| compound | symmetry | case | functional | remark | ¹⁷O quadrupole coupling constant [MHz] | quadrupole asymmetry parameter |
|---|---|---|---|---|---|---|
| polar orthorhombic HfO2 | No. 29 | N_{O}-N_{O}, charge +3, spin 1/2, on the O site with 3 Hf at a mean 2.10 Å and the O site with 4 Hf at a mean 2.18 Å, about C1 symmetry, nucleus: O with 3 Hf at 1.96 to 2.12 Å, 3.06 Å from the atom with the most spin | HSE06 hybrid DFT | the electron may be partly the host's own; the sign means little, as η is near 1 | -1.21 | 0.98 |